Calculated properties

With r²SCAN, we obtain for trigonal AlGaN₂ (P3m1) (temperature: 300) a r2SCAN Boltzmann-transport lattice thermal conductivity κ_l along the best-conducting direction at 300 K of 213.21 W/(m·K), an average lattice thermal conductivity κ_L at 300 K without isotope scattering (Boltzmann transport equation, r2SCAN) of 200.47 W/(m·K), a fractional four-phonon contribution to the inverse lifetime of heat-carrying phonons at 300 K from Boltzmann transport theory at the r2SCAN level of 2.6 %, a mean free path above which phonons carry half of the heat at 300 K (Boltzmann transport, r²SCAN) of 528.1 nm, a lattice thermal conductivity κ_a at 300 K from r2SCAN BTE calculations of 213.21 W/(m·K) and a component of the lattice thermal conductivity tensor along b at 300 K (DFT-r2SCAN, BTE) of 213.21 W/(m·K).

With strained cells' stresses (r²SCAN), we obtain for LaHTe (P-6m2) (temperature: 900, bands: hse06, carriers: electrons, doping: 19) a longitudinal (P-wave) modulus fed into AMSET of 123 GPa.

Calculations on cubic GaCoFe₂ (F4̄3m) with r²SCAN yield a calculated energy gap of 0.00 eV.

Calculations on cubic NiCoFe₂ (Fm3̄m) (compare: mixture) with PBEsol against the same mixture relaxed again yield a formation energy with respect to competing phases (PBEsol) of 100 meV atom⁻¹.

Calculations on the cubic Be₄Ni₃Co(310) surface (Im3̄m) (spin-unpolarized) with r²SCAN yield a surface formation energy of 3.09 J/m².

Experiment gives K2ZrO3 (Pnma) a density of 3.3 g/cm³ (single crystal, X-ray density, X-ray diffraction). Calculations on K2ZrO3 (P63/mcm) with HSE06+D3 yield a calculated lowest direct bandgap of 6.03 eV and a D_calc of 4.09 g/cm3.

With HSE, we obtain for orthorhombic copper(III) oxide (Cu₂O₃) (Fdd2) a calculated lowest direct bandgap of 1.55 eV.

Calculations on the orthorhombic RuMo₂TiU₈(001) surface (Pmmm) with DFT-LDA yield a work function of 4.34 eV.

Calculations on trigonal GaAsHI (P3m1) with r²SCAN+rVV10 yield a ΔE_f of -0.28 eV/atom.

With r²SCAN, we obtain for tetragonal PtGeO₄ (I4₁md) a ΔE_f of -1.22 eV/atom.

Calculations on Ba3Co2F12 (Pn-3m) (element: F) with an NMR calculation (GIPAW in r²SCAN-L, calibrated on measured shifts) yield a site-averaged fluorine-19 NMR chemical shift of -356 ppm.

With r²SCAN, we obtain for rhombohedral cesium iodate (CsIO₃) (R3m) a net magnetization of 0.00 Bohr magnetons per atom.